DFT results

Crystal & Space group & System & Method & Remark & Result & measured \\
\hline
the reaction CCCC* → 2 C2* on Al/Ni-terminated NiAl(110) & - & - & harmonic transition-state theory on r²SCAN+rVV10//rev-vdW-DF2 & the same calculation in rev-vdW-DF2 missed its lab check on barriers & base-10 logarithm of the forward reaction rate constant in s⁻¹ at 200 °C 5.1; base-10 logarithm of the forward reaction rate constant in s⁻¹ at 300 °C 6.4; base-10 logarithm of the forward reaction rate constant in s⁻¹ at 400 °C 7.3; common logarithm of the rate constant of the back reaction in s⁻¹ per site, at 300 °C and unit coverages -0.2 & - \\
Ge (germanium) & - & migration of the tin interstitial, path: the lowest for long-range travel, charge +2 & GGA-PBEsol & - & migration barrier 1.13 eV & - \\
SiCl2* dissociation to SiCl* + Cl* on Ni-terminated δ-Ni2Si(100) (cell axes ordered b < a < c) & - & - & rev-vdW-DF2 & - & d_TS(Si-Cl), breaking bond 2.75 Å; magnitude of the TS imaginary frequency with the slab atoms held fixed 68 1/cm; net adsorbate charge at the transition state from Bader analysis -0.07 e; ZPVE correction to the forward barrier height -0.01 eV & - \\
the gas-phase dissociative ionization e⁻ + SiEt2Cl2 → SiEt2Cl⁺ + Cl + 2 e⁻ & - & - & CCSD(T)//ωB97X-D3(BJ) & not checked against measurements & thermochemical threshold at 0 K 11.51 eV & - \\
amorphous gallium-zinc oxide (5:1 Ga:Zn) & - & O atom (neighbours Ga at 1.84 Å (which has 4 O), Ga at 1.85 Å (4 O), Ga at 1.93 Å (3 O); 3.67 Å from the defect) at an O vacancy (charge +1; the missing O was bonded to 3 Ga; nearest metals Ga at 1.8 Å, Ga at 2.1 Å, Ga at 2.6 Å, Ga at 3.1 Å and Ga at 3.1 Å) & LAK on r²SCAN geometries & a learned potential made the glass; this form is never the stable one in HSE06 & local s spin magnetization inside the PAW sphere 0.006 electrons; p-projected spin density integrated over the atomic PAW sphere 0.041 electrons & - \\
TaN (tantalum(III) nitride) & P-6m2, no. 187 & (11-22) surface, WC-type structure, 15.4 Å slab, relaxed in the 1×1 cell, cut between atomic planes 1.03 Å apart, with Ta and N outermost on both sides & r²SCAN & - & work function 3.15 eV & TaN (phase not stated): work function = 4.3 eV (film, approximate, gate metal) \\
TiN (100), bare & - & reaction MoCl5 → MoCl4* + Cl* at a full inhibitor layer of butanethiol (bound by BuSH → C4H9S* + ½ H2; 5.6 per nm²), 1.78 nm² cell & rev-vdW-DF2//r²SCAN+rVV10 & not checked against measurements; other bonds change too; the inhibitors move aside, over an unknown barrier; the reference layer relaxed to a lower form; the top may be a constrained point on the way into the layer & E_TS relative to the separated reactants 2.11 eV; change in transition-state energy on inhibition, inhibited minus uninhibited, most favourable site on each surface 6.94 eV & - \\
InGaZnO4 with an amorphous structure & - & Ga atom (with a share of the trapped electrons; neighbours O at 1.88, 1.89 and 1.91 Å; nearest metal In at 2.79 Å; 3.29 Å from the defect) at interstitial H (charge -1; as a hydroxyl; nearest metals Ga at 2.6 Å, Zn at 2.6 Å, Zn at 2.8 Å, In at 2.9 Å and In at 3.1 Å) & r²SCAN & a learned potential made the glass; metals trap two of the electrons, and in HSE06 such forms are almost never as stable as charge +1 & s-electron gain inside the atomic sphere vs. the same atom with no defect 0.10 & - \\
single gas-phase pair of neutral Sc and Te atoms & - & lowest electronic state found, head-on collision, by centre-of-mass energy & scalar-relativistic PBE0 & not checked against measurements & distance of closest approach at 1 eV 1.935 Å; distance of closest approach at 3 eV 1.861 Å; distance of closest approach at 10 eV 1.692 Å; distance of closest approach at 30 eV 1.452 Å; distance of closest approach at 100 eV 1.145 Å; distance of closest approach at 300 eV 0.863 Å & - \\
AlN (aluminium nitride) & - & lithium at an interstitial site, charge +1, no free-carrier scattering, 1e20 defects/cm³, 300 K, relaxation-time approximation & r²SCAN + T-matrix and Boltzmann transport & this method missed its lab check on dopants that give free carriers; the defect's scattering is probably a little low & ν at 50% cumulative κ_L 4.1 THz; phonon mean-free-path threshold below which 50% of heat conduction occurs 520 nm & - \\
single Al adatom at an A-type step on Al(111) with 50% Si in the edge row, at every other site & - & - & r²SCAN+rVV10 & the adatom is metastable, as it's lower once it enters or rearranges the surface; the added element's arrangement is assumed & E(step foot) − E(terrace) -0.688 eV & - \\
surface reaction CH3C(O)CHCCH2_ads → CH3C(O)CHCCH_ads + H_ads on IrAl(110), Al/Ir termination & - & - & r²SCAN+rVV10//rev-vdW-DF2 & the same calculation in rev-vdW-DF2 missed its lab check & E_TS − E_IS, with the adsorbed reactant as initial state 0.45 eV; saddle-point energy with respect to the gaseous reactant -2.55 eV & - \\
free-standing α-Al2O3(11-20) thin film (corundum, R-3c, 6 cation layers) & - & indexed on a 4.8 × 4.8 × 13.0 Å cell, with 4 HF taken up on each face per 36 Å² cell & r²SCAN+rVV10 & not checked against measurements; some molecules are loosely bound and turn easily; sensitive to the arrangement of H; the k-mesh can miss a band edge & average bulk-based EA of the two surfaces 0.85 eV & - \\
surface reaction CH2C(CH2)O(ads) + O(ads) → CH2C(CH)O(ads) + OH(ads) on Ru(10-15) & - & - & rev-vdW-DF2 & this method missed its lab check & activation energy relative to the separately adsorbed reactants 1.71 eV & - \\
ion-pair production in the gas phase (e + ReO3 → ReO2⁺ + O⁻ + e) & - & - & PBE0-D3(BJ)//ωB97X-D3(BJ) & not checked against measurements; a ground state's spin is unsure & thermochemical threshold at 0 K 14.32 eV & - \\
Ti(CH3)Br3* dissociation to TiBr3* + CH3* on Al3Ti(110)-Al & - & - & RPBE//rev-vdW-DF2 & a stray imaginary mode, so a lower structure may lie near; no saddle was found on the path & barrier along the proposed path, relative to the adsorbed reactant 0.43 eV & - \\
RuAl & Pm-3m & Nb on Al's site at the antiphase boundary on (110), with a shift of 1/2[1-11], after sliding sideways from the ideal structure & r²SCAN & not checked against measurements & segregation energy at the site closest to the fault plane (negative = bound) 0.109 eV; ΔE_seg (most favorable site near the fault, negative = segregation favored) -0.001 eV & - \\
clean C54-TiSi2(001) slab & - & C atom (bonded to 3 H and S) of intact adsorbed MeSH, coverage 0.64 per nm² & PBEsol ΔSCF on r²SCAN+rVV10 geometries & its lab check passed, but had no case like this; the thin slab distorts; the surface is metastable, as it has a lower form & C 1s binding energy (referenced to the Fermi level, calibrated to one measured line) 285.58 eV & - \\
N-doped Σ13 (510)[001] symmetric tilt grain boundary in bcc Mo & - & one solute atom per 0.76 nm² & GGA-PBEsol & the same calculation in r2SCAN missed its lab check & solute binding energy at the most stable site relative to an interstitial site in bulk Mo, negative if bound -1.93 eV & - \\
gadolinium-doped wurtzite AlN (8.33% of cation sites) & - & (0001) film at -1% biaxial strain, one quasi-random Al44Gd4N48 cell & LDA & not checked against measurements & basal-plane static dielectric constant at fixed strain 8.78; static dielectric tensor component ε_33 at fixed strain 10.47 & - \\
gaseous Ta(SH)4 & - & name: tetrakis(sulfanyl)tantalum & PBE0-D3(BJ)//ωB97X-D3(BJ) & not checked against measurements & ionisation energy (vertical) 7.34 eV; adiabatic ionization potential 6.86 eV; vertical EA 1.24 eV & - \\
reaction Mo((CH3)3CN)2(N(CH3)2)2* + H* → Mo((CH3)3CN)2(N(CH3)2)* + HN(CH3)2* on Si-terminated Mo3Si(110) & - & - & optB88-vdW//rev-vdW-DF2 & the same calculation in rev-vdW-DF2 missed its lab check; a lower path, on which other bonds change too, may exist & activation energy relative to the separately adsorbed reactants 1.17 eV & - \\
β-Si3N4(0001) (NH2: 6.0 nm⁻², NH: 6.0 nm⁻²) & - & band of the N-H stretch of weakly hydrogen-bonded NH bonded to Hf and Si (one mode per cell) at the reacting site after the step N-H* + Hf(NMe2)4 → N-Hf(NMe2)3* + HNMe2, 1.5 nm² cell & GGA-PBEsol & not checked against measurements; the product may have lower forms & infrared intensity per cell for polarization perpendicular to the surface 7.2 km/mol & - \\
Heusler ScAg2In & - & - & RPBE + Boltzmann transport with electron-phonon scattering & the same calculation in r2SCAN missed its lab check & phonon contribution to the electrical resistivity at 295 K 21.9 μΩ·cm; λ_mfp at 295 K, from ρλ/ρ_e-ph 7.08 nm & - \\